Calculated properties

- ScIrCoIn (space group F-43m), (110) surface, 4.4 Å film: r2SCAN+SOC net magnetic moment μ 0.35 μB/atom
- CrPd2Au6 (space group C2/m): DFT (r2SCAN) (remark: not the ground state) net magnetic moment μ 0.47 μB/atom
- AgMnSe2 (space group R3m), (11-20) surface, 5.5 Å film: DFT (r2SCAN) (remark: not the ground state) net magnetic moment μ 1.00 μB/atom
- Co3PtPd (space group R3m): DFT (r2SCAN) net magnetic moment μ 1.27 μB/atom
- GdFeO3-type bismuth manganite, (001) surface, 8.1 Å film: r2SCAN+rVV10 net magnetic moment μ 0.80 μB/atom
- Co3SiU2 (space group No. 194), (10-10) surface, 8.7 Å film: rVV10 net magnetic moment μ 0.21 μB/atom
- GaMnRh2 (space group No. 225): HISS net magnetic moment μ 1.22 μB/atom
- AgCu5Ni (space group No. 160), (11-20) surface, 5.2 Å film: DFT (r2SCAN) net magnetic moment μ 0.09 μB/atom
- Cu4MnSc5 (space group No. 123): hybrid DFT (HSE06) net magnetic moment μ 0.32 μB/atom
- PuBi (plutonium monobismuthide) (space group No. 225), (110) surface, 8.9 Å film: PBEsol+SOC (remark: not the ground state) net magnetic moment μ 2.43 μB/atom
- Ni3V2 (space group No. 63): v2-sregTM net magnetic moment μ 0.33 μB/atom
- Mn2O6SbV (space group No. 14): r2SCAN+rVV10 (remark: not the ground state) net magnetic moment μ 1.20 μB/atom
- BFe6Ga2 (space group No. 189): hybrid DFT (HSE06) net magnetic moment μ 1.78 μB/atom
- CeIrO6Sr2 (space group No. 14): DFT (PBEsol) net magnetic moment μ 0.06 μB/atom
- Co2ScSn (space group No. 123): DFT (PBEsol) net magnetic moment μ 0.20 μB/atom [expt.: Co2ScSn (Fm-3m): saturation moment per atom 0.255 μB (at 4.2 or 5 K)]
- Mn4AlSnC2 (space group P-6m2): DFT (PBEsol) (remark: not the ground state) net magnetic moment μ 0.88 μB/atom